DFT results

1. clean m-HfO<sub>2</sub>(001), surface Hf atom (bonded to 6 O; 0.9 Å below the adsorbate-free surface's top heavy atom) beside intact adsorbed SiF4, θ = 0.95 nm⁻²: PBEsol ΔSCF on r2SCAN+rVV10 geometries (remark: its lab check passed, but had no case like this; the surface is metastable, as it has a lower form; at best metastable, as a reacted form is lower; a bond of the surface opens; less sure for a transition metal in a compound) Hf 4f7/2 relative binding energy (substrate line set to zero) 0.14 eV